{"compound": "4M-yttrium selenide fluoride", "system": "missing selenium atom (VSe), Wyckoff position 2e at (0.16, 0.25, 0.99)", "method": "DD-RSH-CAM", "remark": "further charges may be stable", "(+2/+1) double donor level above the valence band [eV]": 2.80, "(+2/+1) double donor level below the conduction band [eV]": 0.90, "(+1/0) donor level above the valence band [eV]": 3.22, "(+1/0) donor level below the conduction band [eV]": 0.49}
{"compound": "orthorhombic Ga2AlN3", "space_group": "Imm2, No. 44", "system": "substitutional silicon impurity at the aluminum site (SiAl)", "method": "r2SCAN with HSE06 band edges", "(+1/0) donor level above the valence band [eV]": 3.73, "(+1/0) donor level below the conduction band [eV]": 0.04}
{"compound": "rhombohedral Ba3Lu4O9", "space_group": "R32, No. 155", "system": "substitutional fluorine impurity at the oxygen site (FO), crystallographic site 18f, atomic coordinates (0.01, 0.46, 0.44)", "method": "HSE06", "remark": "The perfect crystal gains by a distortion that a defect or a carrier set off in another calculation, so it is probably unstable at 0 K, and these numbers are for the undistorted form", "(+1/0) donor level above the valence band [eV]": 4.22, "(+1/0) donor level below the conduction band [eV]": 0.48}
{"compound": "tetragonal Ga2SbSe4", "space_group": "P4/nnc, No. 126", "system": "missing antimony atom (VSb)", "method": "r2SCAN+rVV10 with HSE06 band edges", "(−1/−2) double acceptor level above the valence band [eV]": 1.44, "(−1/−2) double acceptor level below the conduction band [eV]": 1.04, "(−2/−3) triple acceptor level above the valence band [eV]": 1.76, "(−2/−3) triple acceptor level below the conduction band [eV]": 0.72}
{"compound": "scheelite-type calcium molybdenum oxide", "space_group": "I41/a, No. 88", "system": "substitutional terbium impurity at the calcium site (TbCa)", "method": "HSE06", "remark": "further charges may be stable; 4f levels left out", "(+1/0) donor level above the valence band [eV]": 4.39, "(+1/0) donor level below the conduction band [eV]": 0.67}
{"compound": "orthorhombic potassium beryllium phosphate", "space_group": "Pna21, No. 33", "system": "hydrogen interstitial defect (H_i)", "method": "DD-RSH-CAM", "(+1/−1) transition level above the valence band [eV]": 6.32, "(+1/−1) transition level below the conduction band [eV]": 3.81}
{"compound": "monoclinic hafnium(IV) oxide", "space_group": "P21/c, No. 14", "system": "substitutional carbon impurity at the oxygen site paired with a lithium interstitial defect (C_O–Li_i)", "method": "HSE06", "(+1/0) donor level above the valence band [eV]": 2.65, "(+1/0) donor level below the conduction band [eV]": 3.04, "(0/−1) acceptor level above the valence band [eV]": 2.82, "(0/−1) acceptor level below the conduction band [eV]": 2.86}
{"compound": "BaCu2GeS4", "space_group": "P3121", "system": "Cu on Ba's site", "method": "r2SCAN with HSE06 band edges", "remark": "further charges may be stable", "(−1/−3) transition level above the valence band [eV]": 2.12, "(−1/−3) transition level below the conduction band [eV]": 0.26}